Simulation summary

When an added O atom (bonded to 2 Al at 1.75 to 1.85 Å and 1 In at 2.16 Å; 1.8 Å into the amorphous Al2O3 from the interface) at interstitial O (charge -2; 1.8 Å into the amorphous Al2O3 from the interface) in a stack of amorphous Al₂O₃ on an amorphous InGaZnO₄ substrate is calculated with HSE06 ΔSCF (remark: atoms' shifts narrowly missed their lab check; one small model of the interface; includes a wider rearrangement of the stack; atoms move off their sites), the core-level shift (CLS) of O 1s from its mean binding energy inside the pristine (defect-free) amorphous Al₂O₃ is -1.00 eV.

When an O atom (bonded to 1 Ga and 2 Zn at 1.79 to 2.06 Å) in amorphous GaZnO_x (Ga/Zn = 1/1) (no defects, quench #5) is calculated with r2SCAN (remark: such values missed their lab check; a learned potential made the glass), the C_Q (e²qQ/h) of ¹⁷O is -4.66 MHz and the EFG asymmetry parameter η is 0.72.

We ran ωB97M-V//ωB97X-D3(BJ) on the gas-phase protolysis SiBr4 + (CH3)2NNH2 → SiBr3NHN(CH3)2 + HBr (remark: this method missed its lab check on activation energies; part of the path wasn't followed, so the barrier may be higher) and found that its ΔH‡(298 K) relative to separated reactants on the singlet surface is 47.3 kJ mol⁻¹.

When a Zn atom (bonded to 4 O at 1.91 to 2.04 Å) (the lower in coupling of 2 such) in amorphous In-Zn oxide (In:Zn = 1:5) (defect-free, quenched sample 4) is calculated with HSE06 on r²SCAN geometries (remark: such values missed their lab check; a learned potential made the glass), the ⁶⁷Zn NQCC (C_Q) is 16.3 MHz.